Simulation summary

HSE06 gives the Hf<sub>Zr</sub>-Ti<sub>Zr</sub> complex in monoclinic zirconium(IV) oxide (P2<sub>1</sub>/c) (charge -1, spin 1/2, about C1 symmetry, nucleus: O with 2 Zr at 2.04 to 2.06 Å and 1 Ti at 2.06 Å, 2.06 Å from the atom with the most spin) a smallest-magnitude principal value of the ¹⁷O hyperfine tensor of 0.65 MHz, an oxygen-17 hyperfine interaction tensor eigenvalue with the middle absolute value of 3.72 MHz, a largest-magnitude principal value of the ¹⁷O hyperfine tensor of 4.17 MHz and a core-polarization contribution to the ¹⁷O isotropic hyperfine coupling constant of -1.00 MHz. HSE06 gives a Ru<sub>Al</sub> center in sapphire (aluminum(III) oxide) (charge 0, spin 1/2, about C3 symmetry, nucleus: O with 4 Al at 1.84 to 1.99 Å, 4.38 Å from the atom with the most spin, mean of 3 alike) a smallest-magnitude principal value of the ¹⁷O hyperfine tensor of -0.94 MHz, an oxygen-17 hyperfine interaction tensor eigenvalue with the middle absolute value of -0.95 MHz, a largest-magnitude principal value of the ¹⁷O hyperfine tensor of -2.02 MHz and a core-polarization contribution to the ¹⁷O isotropic hyperfine coupling constant of 0.16 MHz.